First-principles data

We ran PBEsol on YGaSc2N4 (space group Imm2, No. 44) (remark: doubtful: the gap is so narrow that the bands may be inverted) and found that its CBM effective mass is 0.22 m₀.

When PbSrF4 (space group R-3m, No. 166) is calculated with PBE, the CBM effective mass is 0.61 m₀.

We ran PBE on YSc6InN8 (space group C2/m) and found that its CBM effective mass is 0.28 m₀.

We ran LDA on AlGaInAs3 (space group Imm2, No. 44) and found that its CBM effective mass is 0.04 m₀.